Simulation summary

When Cl on O's site in amorphous InGaZnO4 (cooled at 270 K/ps) (at an O site originally bonded to Ga at 1.83 Å, Zn at 2.02 Å, In at 2.14 Å, In at 2.21 Å) is calculated with HSE06 (relaxed in HSE06) (remark: a learned potential made the glass; not checked against measurements; one site in one model), the Fermi level, counted upwards from the conduction band minimum, at which the ion takes two electrons and parts into a neutral O vacancy and a distant ion (charge +1) is -0.35 eV.